Simulation summary

tetragonal AuPtSr4 [P4/mmm, no. 123] by r²SCAN -> calculated density 5.865 g/cm^3, average nearest-neighbor distance ⟨dNN⟩ 3.223 angstrom, unit cell dimension a 5.290 angstrom, lattice constant c 7.512 angstrom, mean distance between the platinum site and the 8 closest atoms 3.212 angstrom